crystal; space group; case; method; remark; result
the reaction HCl* → Cl* + H* on Rh(111) precovered with 6.0 I per nm²; -; 1.01 nm² cell; r²SCAN+rVV10//rev-vdW-DF2; "the same calculation in rev-vdW-DF2 missed its lab check on clean surfaces' barriers; the slab's lower magnetic state isn't used"; "activation energy from the adsorbed reactant 0.08 eV; E_a,rev (from separately adsorbed products) 0.88 eV"
amorphous 1:2:1 indium-gallium-zinc oxide; -; "Ga atom (neighbours O at 1.86, 1.87, 1.87 and 1.88 Å; nearest metal Ga at 2.88 Å; 2.31 Å from the defect) at an O vacancy (charge +2; the missing O was bonded to 2 Ga and 1 Zn; nearest metals Zn at 2.2 Å, Ga at 2.3 Å, Ga at 2.3 Å, Ga at 3.0 Å and Ga at 3.2 Å)"; r2SCAN meta-GGA; "such values missed their lab check; a learned potential made the glass"; "C_Q(⁷¹Ga) 9.5 MHz; EFG asymmetry parameter η 0.35"
CH₃NH₂(ads) → CH₂NH₂(ads) + H(ads) on Al-terminated θ-phase CuAl₂(001); -; -; harmonic transition-state theory on r²SCAN+rVV10//rev-vdW-DF2; the same calculation in rev-vdW-DF2 missed its lab check on barriers; "log10(k_f/s⁻¹) at 200 °C -2.8; log10(k_f/s⁻¹) at 300 °C -0.2; log10(k_f/s⁻¹) at 400 °C 1.7; log10 of the reverse reaction rate per site in s⁻¹ at unit coverages and 300 °C 2.9; log10 of the probability of reaction per surface impingement from the gas at 300 °C -6.6"
the gas-phase reaction Rh2Cl2(CO)4 → 2 RhCl(CO)2; -; -; r²SCAN+rVV10//PBE0-D3(BJ); not checked against measurements; enthalpy of dissociation at 298 K 235.6 kJ/mol
wurtzite-type AlN with magnesium substituted on 25% and molybdenum on 8.33% of the cation sites; -; fully relaxed, single Al₃₂Mg₁₂Mo₄N₄₈ SQS; r2SCAN meta-GGA; the same calculation in HSE06 missed its lab check; theoretical electronic band gap (counting any defect levels) 0.3 eV
clean Ru(0001) surface; -; "C atom (bonded to 2 F and C, and to Ru of the surface; C-F 1.35 to 1.48 Å, C-C 1.50 Å, C-surface Ru 2.10 Å) of intact adsorbed hexafluorobutadiene, surface coverage 0.99 nm⁻²"; PBEsol ΔSCF on r²SCAN+rVV10 geometries; its lab check passed, but had no case like this; C 1s BE (vs. E_F, one-point calibration to experiment) 287.25 eV
ordinary Ga–O bond in the vicinity of the interface of amorphous HfO₂ on amorphous InGaZnO₄; -; 1.4 Å into the amorphous InGaZnO4 from interface 2, total charge 0, reaction: among the atoms of Ga-O + H2, a step that breaks Ga-O and H-H and forms Ga-O, In-H, Zn-O and O-H; r²SCAN+rVV10; "one path at one site in one model; not checked against measurements"; reaction energy (negative = exothermic) -0.12 eV
CN/TiSi(210) (Si termination, lattice parameters b < c < a); -; -; rev-vdW-DF2; -; "sum of net atomic Bader charges over the adsorbate -1.60 e; work-function difference between the surface with and without the adsorbate, one adsorbate per 0.97 nm² 0.16 eV; highest harmonic vibrational frequency of the adsorbate 1377 cm^-1"
4H-SiC; P63mc; F on C's site, on the 2b site with 4 Si neighbours at a mean 1.88 Å; r²SCAN with HSE06 band edges; -; max. stable charge state q 3 e
gaseous CuH(vtms)⁻; -; doublet, anion of: hydrido(vinyltrimethylsilane)copper; ωB97X-D3(BJ); -; ZPVE 4.281 eV
diamond-cubic Ge; Fd-3m; interstitial Ge, at the measured lattice, charge +1, spin 1/2, about Cs symmetry, nucleus: Ge with 4 Ge at 2.41 to 2.45 Å, 2.41 Å from the atom with the most spin; r²SCAN on HSE06 geometries; this charge is never the stable one; Voronoi atomic spin population ρ 0.050 electrons
gas-phase dissociative ionization e⁻ + PdMe2 → PdMe + CH3⁺ + 2 e⁻; -; -; CCSD(T)//ωB97X-D3(BJ); not checked against measurements; thermodynamic energy threshold E_thr at 0 K 12.08 eV